trigonal MgCdTe2 (P3m1, trigonal), +1.5% shear strain between [1-100] and [0001]
functional: LDA
hole effective mass (harmonic mean over directions): 0.262 m0
E(ε) − E(0): 0.247 meV atom⁻¹
shear stress component: 0.170 GPa

orthorhombic CaHfO3 (Pnma), +1% biaxial strain in the (100) plane
functional: LDA
hole effective mass (harmonic mean over directions): 0.805 m0
E(ε) − E(0): 2.256 meV atom⁻¹
average in-plane stress (tensile positive): 3.207 GPa

orthorhombic titanium orthosilicate (F222, orthorhombic)
functional: r2SCAN
remark: doubtful
hole effective mass (harmonic mean over directions): 2.286 m0

orthorhombic Mg2Hg3O5 (Imm2, orthorhombic)
functional: LDA
remark: doubtful: the gap is so narrow that the bands may be inverted
hole effective mass (harmonic mean over directions): 3.432 m0